MoO2Cl2 adsorption complex on clean Au(111), molecularly adsorbed at 0.86 per nm²; rev-vdW-DF2 (remark: the same calculation in r2SCAN+rVV10 missed its lab check; the real surface's reconstruction is left out); ΔE_ads (negative means binding): -0.45 eV
H2O adsorbed on Si-terminated PtSi(011) (axes b < a < c) precovered with 15.8 Si per nm², 1.58 nm² cell; rev-vdW-DF2 (remark: this method missed its lab check on clean surfaces; the surface itself rearranges; the search may have missed a lower arrangement of the layer); binding energy to the surface (negative if bound): -0.30 eV; adsorption energy penalty vs. the clean surface (positive = weaker binding): 0.24 eV
(CH3)2NNH2 adsorbed on Ru(0001) precovered with 1.3 PhEt per nm², 1.59 nm² cell, PhEt: ethylbenzene; RPBE//rev-vdW-DF2 (remark: the same calculation in rev-vdW-DF2 missed its lab check on clean surfaces); binding energy to the surface (negative if bound): -0.05 eV
HCl on Al-terminated θ-CuAl2(001) with 19.2 preadsorbed H atoms per nm², slab cell with a surface area of 1.46 nm²; RPBE//rev-vdW-DF2 (remark: the same calculation in rev-vdW-DF2 missed its lab check on clean surfaces); binding energy to the surface (negative if bound): 0.02 eV
Mo(CO)6 adsorbed on bare rutile SnO2(110), coverage 0.78 per nm², intact; ωB97M-V//r²SCAN+rVV10 (remark: not checked against measurements; depends on the slab's thickness); ΔE_ads (negative means binding): -1.25 eV
HI adsorbed on Si-terminated tetragonal WSi2(112) precovered with 6.4 I per nm², 1.24 nm² cell; rev-vdW-DF2 (remark: this method missed its lab check on clean surfaces; the surface itself rearranges); binding energy to the surface (negative if bound): -0.28 eV
AlCl3 on Al-terminated γ-TiAl(110) with 8.8 Cl nm⁻² preadsorbed, slab cell with a surface area of 1.37 nm²; rev-vdW-DF2 (remark: this method missed its lab check on clean surfaces; the surface itself rearranges; the layer rearranges into a higher form than its reference, and a lower one may exist; an adsorbed state may be short-lived; the layer has a lower arrangement that the search missed; the search may have missed a lower arrangement of the layer; may include a further rebuilding of the surface; the layer is metastable); binding energy to the surface (negative if bound): -0.83 eV; adsorption energy penalty vs. the clean surface (positive = weaker binding): 1.18 eV
Zr(NMe2)4 adsorbed on hydroxylated wurtzite ZnO(0001), with 5.6 bridging OH per nm², molecularly adsorbed at 0.92 per nm²; RPBE-D3//r²SCAN+rVV10 (remark: not checked against measurements; the slab has an unscreened polarization field; a bond of the surface opens); ΔE_ads (negative means binding): -3.31 eV
SiH3N(CH3)2* on Si-terminated TaSi2(10-12) precovered by N(CH3)2* at 3.9 nm⁻², slab cell with a surface area of 1.53 nm²; RPBE//rev-vdW-DF2 (remark: the same calculation in rev-vdW-DF2 missed its lab check on clean surfaces; an adsorbed state may be short-lived; it may split as it lands); binding energy to the surface (negative if bound): 0.32 eV
EtCpH adsorbed on Al-terminated NiAl(100), EtCpH: 1-ethylcyclopentadiene; r²SCAN+rVV10//rev-vdW-DF2 (remark: the same calculation in rev-vdW-DF2 missed its lab check); binding energy to the surface (negative if bound): -2.81 eV; formation energy with CH4(g) and H2(g) as reference states: 5.21 eV
CoCp(CO)2 adsorbed on Si-terminated CoSi2(111) precovered with 8.1 H per nm², 1.49 nm² cell; optB88-vdW//rev-vdW-DF2 (remark: the same calculation in rev-vdW-DF2 missed its lab check on clean surfaces; the layer has a lower arrangement that the search missed); binding energy to the surface (negative if bound): -1.61 eV
SiH2Cl2 on H-terminated Ge(110), all top-layer Ge dangling bonds capped by H, molecularly adsorbed at 0.74 per nm²; HSE06-D3//r²SCAN+rVV10 (remark: not checked against measurements); ΔE_ads (negative means binding): -0.37 eV
SiH2Cl2 adsorbed on GaN(10-10) whose surface Ga and N atoms each bind a single F and a single H, respectively, molecularly adsorbed at 1.01 per nm²; RPBE-D3//r²SCAN+rVV10 (remark: not checked against measurements; at best metastable, as a reacted form is lower in r2SCAN+rVV10); ΔE_ads (negative means binding): -0.47 eV
CHF3 on clean InP(110), molecularly adsorbed at 0.68 per nm²; HSE06-D3//r²SCAN+rVV10 (remark: the same calculation in r2SCAN+rVV10 missed its lab check); ΔE_ads (negative means binding): -0.32 eV
SF6 on Cl-terminated Si(111), all top-layer Si dangling bonds capped by Cl, molecularly adsorbed at 0.87 per nm²; ωB97M-V//r²SCAN+rVV10 (remark: not checked against measurements); ΔE_ads (negative means binding): -0.18 eV
hydroxylated bixbyite In2O3(111) (3.4 bridging OH per nm²) with adsorbed TaCl5, molecularly adsorbed at 0.56 per nm²; RPBE-D3//r²SCAN+rVV10 (remark: not checked against measurements; a bond of the surface opens); ΔE_ads (negative means binding): -2.52 eV
SiH3(NMe2) adsorbed on β-Si3N4(10-10) with 4.5 NH2 and 4.5 NH per nm², coverage 0.76 per nm², intact; HSE06-D3//r²SCAN+rVV10 (remark: not checked against measurements); ΔE_ads (negative means binding): -0.62 eV
adsorbed N2H4 on Mo(321) with preadsorbed (CH3)3CN at 3.0 per nm², slab cell with a surface area of 1.67 nm²; r²SCAN+rVV10//rev-vdW-DF2 (remark: the same calculation in rev-vdW-DF2 missed its lab check on clean surfaces; the layer has a lower arrangement that the search missed; the search may have missed a lower arrangement of the layer); binding energy to the surface (negative if bound): -1.79 eV
Mo(CO)6 on rutile TiO2(110) with a chlorinated surface of 2.6 terminal and 2.6 bridging Cl per nm², molecularly adsorbed at 0.87 per nm²; HSE06-D3//r²SCAN+rVV10 (remark: not checked against measurements; depends on the slab's thickness); ΔE_ads (negative means binding): -1.03 eV
ZrCl4 adsorbed on hydroxylated tetragonal SrTiO3(001), SrO-ended, with 3.3 OH that bridge two Sr and 3.3 lattice OH per nm², coverage 0.83 per nm², intact; ωB97M-V//r²SCAN+rVV10 (remark: not checked against measurements; the real surface's reconstruction is left out; the surface is metastable, as it has a lower form; a bond of the surface opens); ΔE_ads (negative means binding): -4.31 eV
Ni(CO)4 on Ni-terminated δ-Ni2Si(100) (b < a < c setting) with 3.8 CO nm⁻² preadsorbed, slab cell with a surface area of 1.05 nm²; RPBE//rev-vdW-DF2 (remark: the same calculation in rev-vdW-DF2 missed its lab check on clean surfaces; the layer rearranges into a higher form than its reference, and a lower one may exist; it may split as it lands); binding energy to the surface (negative if bound): -0.29 eV
CH3 on Al3Ta(110) with Al termination and an Cl precoverage of 8.6 per nm², slab cell with a surface area of 1.4 nm²; rev-vdW-DF2 (remark: this method missed its lab check on clean surfaces; the surface itself rearranges; the layer rearranges into a lower form than its reference; may include a further rebuilding of the surface); binding energy to the surface (negative if bound): -1.21 eV; adsorption energy penalty vs. the clean surface (positive = weaker binding): 0.92 eV
Mo(CO)6 on aminated monoclinic-phase HfO2(001), 3.8 μ₂-NH2 and 3.8 μ₂-OH per nm², molecularly adsorbed at 0.95 per nm²; RPA+rSE@PBEsol//r²SCAN+rVV10 (remark: not checked against measurements; the surface is metastable, as it has a lower form); ΔE_ads (negative means binding): -0.62 eV
CH3 on Al3Ti(110) with Al termination and an Cl precoverage of 10.0 per nm², slab cell with a surface area of 1.4 nm²; rev-vdW-DF2 (remark: this method missed its lab check on clean surfaces; the surface itself rearranges; the layer rearranges into a lower form than its reference; an adsorbed state may be short-lived; may include a further rebuilding of the surface); binding energy to the surface (negative if bound): -1.25 eV; adsorption energy penalty vs. the clean surface (positive = weaker binding): 0.68 eV
Al(dmap)I2 adsorbed on Al-terminated Ni2Al3(10-11), dmap: 1-dimethylamino-2-propoxide; optB88-vdW//rev-vdW-DF2 (remark: the same calculation in rev-vdW-DF2 missed its lab check; some starts fell apart, so it may be short-lived); binding energy to the surface (negative if bound): -2.18 eV; E_f vs. Al(s), CH4(g), H2O(g), NH3(g), HI(g) and H2(g): -1.73 eV
atomic iodine adsorbed on the Si-terminated (10-12) surface of NbSi2 with 7.8 preadsorbed CH3 per nm², slab cell with a surface area of 1.53 nm²; rev-vdW-DF2 (remark: this method missed its lab check on clean surfaces; the surface itself rearranges; may include a further rebuilding of the surface); binding energy to the surface (negative if bound): -2.69 eV; adsorption energy penalty vs. the clean surface (positive = weaker binding): 0.12 eV
Ni(Me-amd)2 adsorbed on Ni/Si-terminated NiSi(010) (axes b < a < c), Me-amd: N,N'-dimethylacetamidinate; r²SCAN+rVV10//rev-vdW-DF2 (remark: the same calculation in rev-vdW-DF2 missed its lab check; the surface itself rearranges; some starts fell apart, so it may be short-lived); binding energy to the surface (negative if bound): -5.52 eV; formation energy w.r.t. Ni(s) + CH4(g) + NH3(g) + H2(g): 6.18 eV
MoOCl4 on Mo3Si(110) with Si termination and an I precoverage of 5.2 per nm², slab cell with a surface area of 1.35 nm²; r²SCAN+rVV10//rev-vdW-DF2 (remark: the same calculation in rev-vdW-DF2 missed its lab check on clean surfaces); binding energy to the surface (negative if bound): -2.68 eV
Al(C2H5)2F adsorbed on Al-terminated D023-ZrAl3(110); optB88-vdW//rev-vdW-DF2 (remark: the same calculation in rev-vdW-DF2 missed its lab check; some starts fell apart, so it may be short-lived); binding energy to the surface (negative if bound): -1.69 eV; formation energy w.r.t. Al(s) + CH4(g) + HF(g) + H2(g): -0.43 eV
CO2 adsorbed on a free monolayer of MoS2, with one top S in 16 missing, coverage 0.72 per nm², intact; RPBE-D3//r²SCAN+rVV10 (remark: not checked against measurements); ΔE_ads (negative means binding): -0.21 eV
Co(iPr-dad)2 adsorbed on Co/Si-terminated CoSi(100) precovered with 0.6 iPr-dad per nm², 1.56 nm² cell, iPr-dad: 1,4-diisopropyl-1,4-diazabutadiene; rev-vdW-DF2 (remark: this method missed its lab check on clean surfaces); binding energy to the surface (negative if bound): -1.78 eV; adsorption energy penalty vs. the clean surface (positive = weaker binding): 0.38 eV
SiI3N(CH3)2 adsorbed on Ti5Si3(0001) exposing both Si and Ti atoms; RPBE//rev-vdW-DF2 (remark: the same calculation in rev-vdW-DF2 missed its lab check; the program warned about an electronic state); binding energy to the surface (negative if bound): -0.22 eV; ΔE_form against gas-phase CH4, NH3, SiH4, HI and H2: 0.00 eV